Q: What does r2SCAN give for CdZnTe2 in P3m1?
A: The relative total energy (P-4m2 phase taken as zero) is 12.90 meV atom⁻¹.

Task: estimate the vdW-DF-cx result for M-type lutetium orthotantalate (remark: doubtful: it includes the strain energy of another functional's geometry).
Answer: relative total energy (P-4m2 phase taken as zero) -163.5 meV atom⁻¹